Calculated properties

| Compound | System | Theory | Remark | Result |
|---|---|---|---|---|
| Ga on Hf's site near the interface of amorphous HfO2 on amorphous InGaZn4O7 | 6.1 Å into the amorphous HfO2 from interface 1, at a site bonded to 7 O | r2SCAN | one site in one model; a metastable level in HSE06; the same calculation in HSE06 missed its lab check | thermodynamic charge-state transition energy (0/-1) measured from the valence band top of amorphous InGaZn<sub>4</sub>O<sub>7</sub> 0.42 eV |
| an O vacancy near the interface of amorphous Al2O3 on amorphous InGaZn4O7 | 0.2 Å into the amorphous Al2O3 from interface 1, at a site bonded to 1 Al + 1 Ga + 2 Zn | TASK | one site in one model; a nearby site is lower; a lower state of another sort isn't counted; not converged with the cell's size; a lower structure may be missing; the same calculation in HSE06 missed its lab check | thermodynamic charge-state transition energy (+2/0) measured from the valence band top of amorphous InGaZn<sub>4</sub>O<sub>7</sub> 1.81 eV |